DFT results

formula & space group & case & method & remark & γ_surf [J/m2] & experiment \\
\hline
Al2PAs & R3m & (11-20) surface, 7.9 Å film & DFT-PBE & - & 0.76 & - \\
In5Sb4Bi & R3m & (11-20) surface, 9.3 Å film & PBE+D3 & doubtful: it includes the strain energy of another functional's geometry & 0.49 & - \\
B20 AuBe & - & (001)-oriented surface, t_film = 7.0 Å & DFT-r2SCAN & - & 1.16 & - \\
theta-Al2O3 & - & (100)-oriented surface, t_film = 17.4 Å & DFT-PBE & - & 0.62 & Al2O3 (phase not stated): mean surface energy = 0.905 J/m² (face) \\
KLuS2 & R-3m, #166 & (11-20)-oriented surface, t_film = 6.0 Å & DFT-PBEsol & doubtful: it includes the strain energy of another functional's geometry & 0.86 & - \\
MgO & Fm-3m & (001) surface, 10.5 Å film & DFT-PBEsol & - & 1.01 & surface energy = 1.15 J/m² (single crystal, (001) face, 298 K, in air, cleavage) \\
AlCu & R-3m, #166 & (10-10)-oriented surface, t_film = 4.0 Å & PET-OMat-S (machine-learned potential) & - & 1.15 & - \\
SrTaNO2 & Pmc21, #26 & (010)-oriented surface, t_film = 17.2 Å & DFT-r2SCAN & doubtful: it includes the strain energy of another functional's geometry & 1.90 & - \\
ordered GaAs0.8Sb0.2 & R3m, #160 & (11-20)-oriented surface, t_film = 8.3 Å & DFT-PBE & - & 0.49 & - \\
TiGe2O6 & C2, #5 & (001)-oriented surface, t_film = 5.8 Å & DFT-PBEsol & - & 1.42 & - \\
VPt3 & Pm-3m & (111) surface, 6.7 Å film & MEAM (force field) & - & 2.08 & - \\
CoRhAl2 & P4/mmm, #123 & (110)-oriented surface, t_film = 10.4 Å & optB88-vdW & doubtful: it includes the strain energy of another functional's geometry & 2.13 & - \\